{"formula": "sapphire (Al2O3)", "case": "Ca(Al)–Hf(Al) pair, lowest-energy configuration for each charge state", "xc": "DD-r2SCAN", "remark": "the supercell may bias an open shell's anisotropy; not checked against measurements", "lowest eigenvalue of the elastic dipole tensor in charge state -1, with the Fermi level at the VBM (positive for lattice expansion) [eV]": 24.4, "middle principal elastic dipole moment at charge -1, Fermi level at VBM (sign convention: positive expands the crystal) [eV]": 51.7, "largest elastic dipole eigenvalue at charge -1, Fermi energy at the valence-band maximum (positive if the lattice expands) [eV]": 51.7}
{"formula": "hexagonal GaN", "case": "B(Ga)–Zn(Ga) pair, lowest-energy configuration for each charge state", "xc": "HSE06", "remark": "not checked against measurements", "lowest eigenvalue of the elastic dipole tensor in charge state 0 (positive for lattice expansion) [eV]": -11.5, "middle principal value of the elastic dipole tensor Pij at q = 0 (positive = expands the crystal) [eV]": -7.3, "maximum eigenvalue of the elastic dipole tensor Pij for q = 0 (positive = expansive) [eV]": 1.1}
{"formula": "ferroelectric orthorhombic HfO2", "case": "Ta(Hf)–Y(Hf) pair, lowest-energy configuration for each charge state", "xc": "r²SCAN", "remark": "the supercell may bias an open shell's anisotropy; not checked against measurements", "lowest eigenvalue of the elastic dipole tensor in charge state -1, with the Fermi level at the VBM (positive for lattice expansion) [eV]": 4.5, "middle principal elastic dipole moment at charge -1, Fermi level at VBM (sign convention: positive expands the crystal) [eV]": 10.0, "largest elastic dipole eigenvalue at charge -1, Fermi energy at the valence-band maximum (positive if the lattice expands) [eV]": 11.9}
{"formula": "monoclinic ZrO2", "case": "La(Zr)–N(O) pair, lowest-energy configuration for each charge state", "xc": "r²SCAN", "remark": "the supercell may bias an open shell's anisotropy; not checked against measurements", "lowest eigenvalue of the elastic dipole tensor in charge state +3, with the Fermi level at the VBM (positive for lattice expansion) [eV]": 17.5, "middle principal elastic dipole moment at charge +3, Fermi level at VBM (sign convention: positive expands the crystal) [eV]": 24.4, "largest elastic dipole eigenvalue at charge +3, Fermi energy at the valence-band maximum (positive if the lattice expands) [eV]": 31.1}